DFT results

When 7.6×10²⁰ cm⁻³ Al-doped SiC (polytype 3C, F-43m, Si-site dopant fraction 1.56%) (neutral dopants arranged periodically, fixed undoped r2SCAN cell, without spin-orbit interaction) is calculated with r2SCAN meta-GGA (remark: not checked against measurements), the Fermi level below the valence band edge (undoped host with as many holes in jellium) is 0.096 eV.
We ran PBEsol on HSE06 geometries on a C atom occupying an O lattice site in beta-Ga₂O₃ (C2/m) (charge +3, spin 1/2, on the O site with 3 Ga at a mean 1.91 Å, about C1 symmetry, nucleus: Ga with 3 O at 1.81 to 1.86 Å and 1 C at 2.01 Å, 2.01 Å from the atom with the most spin) (remark: this charge is never the stable one) and found that its quadrupole coupling eQVzz/h of ⁶⁹Ga is -34.0 MHz and its net spin on the atom (in its Voronoi cell) is 0.023 electrons.
When the gas-phase dissociation NiO(OH)⁺ → NiO⁺ + OH is calculated with ωB97M-V//ωB97X-D3(BJ) (remark: not checked against measurements; a ground state's spin is unsure), the dissociation energy at 0 K is 1.91 eV.
When ferromagnetic Co(0001) with one Co atom at a depth of 1.9 Å replaced by Ti is calculated with RPBE on rescaled rev-vdW-DF2 geometries (remark: the same calculation in rev-vdW-DF2 missed its lab check on pure metals), the substitution energy (Ti taken from solid Ti, Co returned to ferromagnetic solid Co) is -0.57 eV and the segregation energy (from the like site 4.0 Å deep, negative if this site is favored) is -0.06 eV.
When interstitial Ge in Si (charge +1, spin 1/2, about C3v symmetry, nucleus: Si with 4 Si at 2.35 to 2.36 Å, 4.51 Å from the atom with the most spin, mean of 3 alike) is calculated with PBEsol on HSE06 geometries (remark: this charge is never the stable one; probably depends on the cell's size), the net spin on the atom (in its Voronoi cell) is 0.015 electrons.
When the reaction O-H* + MoO2Cl2 → O-MoO2Cl* + HCl at a full inhibitor layer of 1,3-diisopropylimidazol-2-ylidene (bound by IiPr → IiPr*; 0.9 per nm²) on amorphous Al₂O₃ surface with an OH density of 7.2 nm⁻² (1.11 nm² periodic slab, gas held at 10 Pa) is calculated with transition-state theory on optB88-vdW//r²SCAN+rVV10 (remark: not checked against measurements; one patch of a glass that a learned potential made; the slab has a lower form; with estimated vibrations), the log10 of the net rate per site in s⁻¹, ignoring competing reactions (250 °C) is 4.2, the log10 of the net rate per site in s⁻¹, ignoring competing reactions (400 °C) is 4.2 and the log10 of the net rate per site in s⁻¹, ignoring competing reactions (550 °C) is 4.1.
When W_4 cluster on the clean Ti-terminated TiN(111) surface (putative global minimum, unreacted with the surface) is calculated with DFT (PBEsol) (remark: the same calculation in r2SCAN+rVV10 missed its lab check; includes a change of the slab's own moment; the slab's magnetism may be an artefact), the energy per atom relative to the bulk metal is 1.55 eV, the binding energy per atom against free atoms (positive if bound) is 7.59 eV and the energy to split into adsorbed clusters of 2 and 2 atoms is 1.74 eV.
We ran LC-ωPBE-D3(BJ)/SMD//B3LYP-D4 on hydrolysis of the Si–O bond in the SiO₂ cluster model SiF₃-OSi(OSiH₃)₃ by H2O in aqueous solution (extra explicit H2O: 3, medium: pure water, mechanism: associative) (remark: this method missed its lab check) and found that its Gibbs energy barrier at 25 °C (largest rise from the reactants or any minimum reached first) is 38.9 kJ/mol and its log10 of the Eyring rate per bond in s⁻¹ (25 °C, in pure water) is 6.0.
When the band of the bend of OH bonded to Si (mixed with the antisymmetric N-C stretch of CH3 bonded to N; the highest in wavenumber of 3 such; one mode per cell) at the reacting site after the step O-H* + SiMe2(NMe2)2 → O-SiMe(NMe2)2* + CH4 on a-SiO₂ (4.1 OH/nm²) (simulation cell of 1.5 nm²) is calculated with rev-vdW-DF2 (remark: not checked against measurements; one small patch, and a learned potential made the glass; the product may have lower forms), the infrared intensity (per cell, field normal to the surface) is 18 km/mol.
We ran r²SCAN+rVV10 on the ligand transfer F* + SiCl2(CH3)2 → Cl* + SiFCl(CH3)2, which hands Cl to a top Hf atom (originally bonded to 6 F) on (100)-oriented HfF₄ surface (cell area 1.52 nm²) and found that its Bader charge of the reacting Hf atom at the transition state is 2.90 e, its Bader charge of the reacting F atom at the transition state is -0.78 e, its Bader charge of the reacting Si atom at the transition state is 2.90 e and its Bader charge of the reacting Cl atom at the transition state is -0.66 e.
When an isolated Y⁰–Re⁰ atom pair (lowest electronic state found, head-on collision, vs. center-of-mass energy) is calculated with scalar-relativistic LDA (remark: not checked against measurements), the distance of closest approach (at 300 eV) is 0.936 Å, the distance of closest approach (at 1000 eV) is 0.701 Å and the distance of closest approach (at 3000 eV) is 0.517 Å.
We ran ωB97M-V//ωB97X-D3(BJ) on gaseous MoCp(OMe)⁻ (anion of: (cyclopentadienyl)(methoxo)molybdenum) and found that its ground-state spin multiplicity is 2.
When a Co atom occupying a Si lattice site in 3C-SiC (F4̄3m) (charge state +1, free-carrier scattering neglected, defect concentration 1 × 10²⁰ cm⁻³) is calculated with r²SCAN + T-matrix and Boltzmann transport (remark: this method missed its lab check on dopants that give free carriers), the mean phonon-defect scattering rate from the mass change alone (2 THz) is 0.087 ns⁻¹, the mean phonon-defect scattering rate from the mass change alone (3 THz) is 0.53 ns⁻¹, the mean phonon-defect scattering rate from the mass change alone (4 THz) is 2.2 ns⁻¹, the mean phonon-defect scattering rate from the mass change alone (6 THz) is 30 ns⁻¹, the mean phonon-defect scattering rate from the mass change alone (8 THz) is 110 ns⁻¹ and the mean phonon-defect scattering rate from the mass change alone (12 THz) is 43 ns⁻¹.
We ran rev-vdW-DF2 on Cl/Pd(100) (1.6 Cl/nm², most stable site) and found that its vibrational frequency of Cl in the fixed host (lowest of three modes) is 108 cm⁻¹, its vibrational frequency of Cl in the fixed host (middle of three modes) is 111 cm⁻¹ and its vibrational frequency of Cl in the fixed host (highest of three modes) is 184 cm⁻¹.
We ran r²SCAN+rVV10 on butanethiol adsorbed on bare Rh(111) surface (supercell area of 0.99 nm²) (remark: r2SCAN+rVV10's magnetism here may be an artefact) and found that its molecular adsorption energy (negative if bound) is -1.96 eV.
We ran transition-state theory on optB88-vdW//r²SCAN+rVV10 (no better than guessing on published processes) on the initial uptake of bis(cyclopentadienyl)cobalt with no inhibitor on clean Cu(111) vs. SiOCH modelled as methylated a-SiO₂ with 2.8 Si-CH₃/nm² and 1.4 OH/nm² (10 Pa precursor partial pressure) (remark: r2SCAN+rVV10 missed its lab check on sticking probabilities; first steps on ideal surfaces, not a film's selectivity; one patch of a glass that a learned potential made; the slab may have a lower form; this approach missed its lab check on selectivity; uptake on Cu(111) may be too high) and found that its log10 of the uptake rate on Cu(111) over that on SiOCH (150 °C) is 6.9, its log10 of the uptake rate on Cu(111) over that on SiOCH (250 °C) is 4.5 and its log10 of the uptake rate on Cu(111) over that on SiOCH (350 °C) is 3.0.
When an isolated Rh adatom on B20-type RhSi(110) with Si termination (unreconstructed, termination with the lowest surface energy) is calculated with r²SCAN + transition-state theory with r²SCAN vibrations (remark: this method missed its lab check on pure metals' adatoms; a lower path may exist; uses lower magnetic states in which it wasn't relaxed), the log10 of the defect's own diffusion coefficient in cm²/s at 300 °C (across [001]) is -13.5, the log10 of the surface mass-transport diffusivity δD in cm³/s at 100 °C (across [001], stoichiometric crystal) is -43.5, the log10 of the surface mass-transport diffusivity δD in cm³/s at 300 °C (across [001], stoichiometric crystal) is -32.1 and the log10 of the surface mass-transport diffusivity δD in cm³/s at 400 °C (across [001], stoichiometric crystal) is -29.0.
We ran r²SCAN on r²SCAN+rVV10 geometries on one Xe atom in a-C:H with a hydrogen content of 36 at.% (simulation cell C₉₆H₅₄) (most favorable site in one cell, center to nearest glass atom 2.62 Å before insertion, shortest contact after insertion 2.72 Å for Xe–H) (remark: not checked against measurements; the glass is a bond-switching model) and found that its solution energy (from the free gas, negative if bound) is 0.21 eV.
We ran DFT (PBEsol) on the band of the Si-N stretch of NH2 bonded to Si (mixed with the motion of the slab's own bonds; one mode per cell) at the reacting site before the step N-H* + Si(nPr)Cl3 → N-Si(nPr)Cl2* + HCl on β-Si3N4(0001) with 6.0 NH2 and 6.0 NH per nm² (1.5 nm² cell) (remark: not checked against measurements; rough, from few k-points) and found that its infrared intensity (per cell, summed over both in-plane directions) is 170 km/mol.
We ran r²SCAN+rVV10 on a free-standing (-101) film of 8 cation layers cut from monoclinic (P21/c) ZrO2 (with 2 × (O replaced by 2 F) on each face per 35 Å² cell) (remark: not checked against measurements) and found that its mean bond length of F bound to 1 cation (at the surface) is 1.90 Å, its mean Bader charge of F bound to 1 cation (at the surface) is -0.68 e, its mean bond length of F bound to 2 cations (at the surface) is 2.20 Å, its mean Bader charge of F bound to 2 cations (at the surface) is -0.76 e, its mean bond length of O bound to 3 cations (at the surface) is 2.09 Å and its mean Bader charge of O bound to 3 cations (at the surface) is -1.28 e.
We ran LAK on r²SCAN geometries on an O atom (neighbours Ga at 1.89 Å (which has 4 O), Ga at 1.91 Å (3 O), In at 2.12 Å (5 O); 3.04 Å from the defect) at an O vacancy (charge +1; the missing O was bonded to 1 Ga and 2 Zn; nearest metals Ga at 1.6 Å, Zn at 1.9 Å, Ga at 3.0 Å, Zn at 3.2 Å and Ga at 3.7 Å) in a-InGaZnO₄ (low density, 5.53 g/cc) (remark: a learned potential made the glass; this form is never the stable one in HSE06) and found that its net s spin on the atom (in its PAW sphere) is 0.005 electrons and its net p spin on the atom (in its PAW sphere) is 0.051 electrons.
When Ru(cyclo[C(CHCH3)CHCHCHCH]) adsorbed on Ru/Si-terminated CsCl-type RuSi(110) is calculated with rev-vdW-DF2, the net Bader charge on the adsorbate is -0.21 e, the work function change on adsorption (one adsorbate per 0.97 nm²) is -1.16 eV and the highest harmonic wavenumber of the adsorbate is 3152 cm-1.
We ran BEEF-vdW on rescaled rev-vdW-DF2 geometries on Cu substituting for one Ru atom 3.9 Å beneath the stepped Ru(101̄5) surface (remark: the same calculation in rev-vdW-DF2 missed its lab check on pure metals) and found that its substitution energy (Cu taken from solid Cu, Ru returned to solid Ru) is 0.81 eV.
When amorphous indium gallium zinc oxide (In:Ga:Zn = 1:3:2 in atomic ratio) with interstitial hydrogen (EF = E_CBM, μ = ½E(H₂)) is calculated with HSE06 hybrid DFT (remark: a learned potential made the glass; the activation energy is too high, to judge by measurements), the standard deviation over samples of the lowest formation energy plus long-range migration barrier (charge +1) is 0.08 eV.